1. ZnAs<sub>2</sub>(100)/Sr<sub>2</sub>Ge(001): r2SCAN+rVV10 with HSE06 band edges E<sub>v</sub>(ZnAs<sub>2</sub>) - E<sub>v</sub>(Sr<sub>2</sub>Ge) -0.443 eV, E<sub>c</sub>(ZnAs<sub>2</sub>) - E<sub>c</sub>(Sr<sub>2</sub>Ge) -0.346 eV
2. NaScO<sub>2</sub>(10-14)/Ba<sub>2</sub>SnO<sub>4</sub>(001): r2SCAN+rVV10 with HSE06 band edges E<sub>v</sub>(NaScO<sub>2</sub>) - E<sub>v</sub>(Ba<sub>2</sub>SnO<sub>4</sub>) -0.286 eV, E<sub>c</sub>(NaScO<sub>2</sub>) - E<sub>c</sub>(Ba<sub>2</sub>SnO<sub>4</sub>) 1.08 eV
3. GaAs(100)/tetragonal BaTiO<sub>3</sub>(100), lattice match 2: r2SCAN+rVV10 with HSE06 band edges E<sub>v</sub>(GaAs) - E<sub>v</sub>(BaTiO<sub>3</sub>) 2.74 eV, E<sub>c</sub>(GaAs) - E<sub>c</sub>(BaTiO<sub>3</sub>) 0.761 eV
4. AlInN<sub>2</sub>(010) [wurtzite (10-10)]/MgTi<sub>2</sub>O<sub>5</sub>(110): r2SCAN+rVV10 with HSE06 band edges E<sub>v</sub>(AlInN<sub>2</sub>) - E<sub>v</sub>(MgTi<sub>2</sub>O<sub>5</sub>) 1.55 eV, E<sub>c</sub>(AlInN<sub>2</sub>) - E<sub>c</sub>(MgTi<sub>2</sub>O<sub>5</sub>) -0.383 eV
5. P63/mmc CuScO2(11-20) on P-31m BaSb2O6(10-12): r2SCAN+rVV10 with HSE06 band edges E<sub>v</sub>(CuScO<sub>2</sub>) - E<sub>v</sub>(BaSb<sub>2</sub>O<sub>6</sub>) 3.20 eV, E<sub>c</sub>(CuScO<sub>2</sub>) - E<sub>c</sub>(BaSb<sub>2</sub>O<sub>6</sub>) 1.99 eV
6. ZnPdF<sub>6</sub>(12-32)/In<sub>2</sub>Ge<sub>2</sub>O<sub>7</sub>(010): r2SCAN+rVV10 with HSE06 band edges E<sub>v</sub>(ZnPdF<sub>6</sub>) - E<sub>v</sub>(In<sub>2</sub>Ge<sub>2</sub>O<sub>7</sub>) -1.89 eV, E<sub>c</sub>(ZnPdF<sub>6</sub>) - E<sub>c</sub>(In<sub>2</sub>Ge<sub>2</sub>O<sub>7</sub>) -1.87 eV
7. F-43m GaP(110) on C2/m Sc2Si2O7(110), fit 2: r2SCAN+rVV10 with HSE06 band edges E<sub>v</sub>(GaP) - E<sub>v</sub>(Sc<sub>2</sub>Si<sub>2</sub>O<sub>7</sub>) 3.50 eV, E<sub>c</sub>(GaP) - E<sub>c</sub>(Sc<sub>2</sub>Si<sub>2</sub>O<sub>7</sub>) -0.672 eV
8. SiC(110) [F-43m]/La<sub>2</sub>Si<sub>2</sub>O<sub>7</sub>(011), lattice match 2: r2SCAN+rVV10 with HSE06 band edges E<sub>v</sub>(SiC) - E<sub>v</sub>(La<sub>2</sub>Si<sub>2</sub>O<sub>7</sub>) 1.87 eV, E<sub>c</sub>(SiC) - E<sub>c</sub>(La<sub>2</sub>Si<sub>2</sub>O<sub>7</sub>) -2.85 eV
9. SiS<sub>2</sub>(010)/BiInO<sub>3</sub>(100): r2SCAN+rVV10 with HSE06 band edges E<sub>v</sub>(SiS<sub>2</sub>) - E<sub>v</sub>(BiInO<sub>3</sub>) -0.305 eV, E<sub>c</sub>(SiS<sub>2</sub>) - E<sub>c</sub>(BiInO<sub>3</sub>) -0.267 eV
10. HfSe<sub>3</sub>(101)/hexagonal Si<sub>3</sub>N<sub>4</sub>(10-10): r2SCAN+rVV10 with HSE06 band edges E<sub>v</sub>(HfSe<sub>3</sub>) - E<sub>v</sub>(Si<sub>3</sub>N<sub>4</sub>) 1.22 eV, E<sub>c</sub>(HfSe<sub>3</sub>) - E<sub>c</sub>(Si<sub>3</sub>N<sub>4</sub>) -3.75 eV
11. SnSe<sub>2</sub>(0001)/rhombohedral InSe(0001): r2SCAN+rVV10 with HSE06 band edges E<sub>v</sub>(SnSe<sub>2</sub>) - E<sub>v</sub>(InSe) -0.824 eV, E<sub>c</sub>(SnSe<sub>2</sub>) - E<sub>c</sub>(InSe) -0.679 eV
12. ZnSnF<sub>6</sub>(01-12)/Ba<sub>3</sub>SiO<sub>5</sub>(110): r2SCAN+rVV10 with HSE06 band edges E<sub>v</sub>(ZnSnF<sub>6</sub>) - E<sub>v</sub>(Ba<sub>3</sub>SiO<sub>5</sub>) -3.90 eV, E<sub>c</sub>(ZnSnF<sub>6</sub>) - E<sub>c</sub>(Ba<sub>3</sub>SiO<sub>5</sub>) -2.51 eV